First-principles data

At the r²SCAN ΔSCF on HSE06 geometries level, a Si atom (bonded to 4 Si at 2.40 to 2.50 Å; 1.9 Å into the Si from the interface) in a stack of Si4O5N2-on-silicon system with (001) substrate orientation (remark: atoms' shifts narrowly missed their lab check; one small model of the interface; the frozen core made Si's shifts 12% too large in test molecules) shows a ΔBE(Si 2p) vs. the mean in the Si interior of 0.32 eV.

At the HSE06 on r²SCAN geometries level, an In atom (bonded to 6 O at 2.08 to 2.31 Å) in amorphous In-Ga-Zn oxide (In:Ga:Zn = 3:1:1) (defect-free, quenched sample 4) (remark: such values missed their lab check, which had only other elements; a learned potential made the glass) shows a ¹¹⁵In nuclear quadrupole coupling constant (C_Q) of 210 MHz.

According to r2SCAN, a free-standing 0.54 nm thick (010) film of PtSi [Pnma, no. 62] (3 ML thick) has a relaxed d_1,2 (top layer = 1) of 1.679 Å and a relaxed d_2,3 (top layer = 1) of 1.679 Å.

According to r2SCAN, F trapped at a vacancy of Ti in TiSi2 [Cmcm, no. 63] (F next to 1 Si, host Si displaced off the lattice sites, including the vacancy's formation, F taken from HF with release of H2, removed Ti referred to the pure element) (remark: not checked against measurements) has a solution energy without ZPE correction of 4.35 eV and a ZPE-corrected solution energy of 4.30 eV.